AlB5N6 in P3m1, at 9 GPa | DFT (PBEsol) | lowest optical phonon at the zone centre (negative if imaginary) 151.0 cm⁻¹ | mean electronic relative permittivity 4.826 | long-wavelength refractive index (mean over directions) 2.197 | birefringence (extraordinary less ordinary index) 0.051
Ni5PdGe3 in Amm2 | MACE-MPA-0 (machine-learned potential) (remark: doubtful: it relaxed to a cell whose proportions differ from the given one's by over 8%) | bulk modulus 151 GPa
La2GeBr2 in P-3m1 | LDA+SOC (remark: doubtful: the gap is so narrow that the bands may be inverted) | mean electron effective mass 0.26 m_e
Al3Pt2Ce in P6/mmm | SevenNet-0 (machine-learned potential) | formation energy -1.00 eV/atom
LiSbO3 in R-3c | DFT (PBEsol) | density 5.610 g/cm³ | mean distance to the nearest neighbour 1.927 Å | lattice constant a 5.183 Å | lattice constant c 13.49 Å | mean distance from the Sb site to its 6 nearest neighbours 1.991 Å
MnPtNi4 in C2/m | DFT (PBEsol) | density 11.64 g/cm³ | mean distance to the nearest neighbour 2.498 Å | lattice constant a 8.008 Å | lattice constant b 3.576 Å | lattice constant c 5.091 Å | β of the conventional cell 108.4 °
SnAlCu6 in P-6m2 | DFT (r2SCAN) | bulk modulus 139 GPa
Nb4O5 in P42/nmc, -1.6% biaxial strain in the (110) plane | DFT (PBEsol) | density of states within about 0.4 eV of the Fermi level 0.288 states/eV per atom | energy relative to the unstrained cell 8.872 meV/atom | mean in-plane stress, positive in tension -7.485 GPa
PtAg in P4/mmm | WC | volume 15.9 Å³/atom
InRuTaSc in P4mm | PET-MAD-S 1.6 (machine-learned potential) (remark: without LO-TO splitting) | highest zone-center phonon frequency 236 cm-1
Al3CuCo3Ru in P4mm | PBEsol+DMFT | largest lasting moment of a d shell in the paramagnet 1.231 μB | largest instantaneous moment of a d shell 1.717 μB | mass enhancement of the quasiparticles 3.115
SrCoMgGa2 in P4/mmm | MACE-MPA-0 (machine-learned potential) | bulk modulus 55 GPa
MoTi3Si4C8 in R3m, at 6 GPa | MS1 | density of states within about 0.4 eV of the Fermi level 0.210 states/eV per atom
Ag2HfWO6 in Fm-3m | DFT (r2SCAN) | hole mass (harmonic mean over directions) 1.742 m_e
NiPtCo2 in P4/mmm, -2.4% biaxial strain in the (001) plane | DFT (PBEsol) (remark: doubtful) | energy relative to the unstrained cell 16.53 meV/atom
In4ZnAs4S in R3m | hybrid DFT (HSE06) | volume 26.9 Å³/atom
C7H5F2NO in P21 | DFT (LDA) | theoretical smallest direct gap 3.817 eV
CoAg in P4/mmm | SevenNet-l3i5 (machine-learned potential) | volume 14.7 Å³/atom
ReNi4Pd2Zn in P-4m2 | MGGAC | density of states within about 0.2 eV of the Fermi level 0.767 states/eV per atom
BiScO4 in Cmmm, +0.5% biaxial strain in the (010) plane | evGW0@r²SCAN | theoretical band gap 1.97 eV
Ag2Co5Ir in Amm2, +1% uniaxial strain along [001], other dimensions held | hybrid DFT (HSE06) | theoretical band gap 0.00 eV
K2RbFrCl4 in P2/m | SCAN+rVV10 | mean electron effective mass 0.42 m_e
ReCs3O4 in Imm2 | DFT (PBEsol) (remark: doubtful) | mean electron effective mass 1.69 m_e
GaS in P63/mmc, started as wurtzite | DFT (PBEsol) (remark: doubtful) | density of states within about 0.2 eV of the Fermi level 0.397 states/eV per atom | energy relative to the Pnnm structure 233.8 meV/atom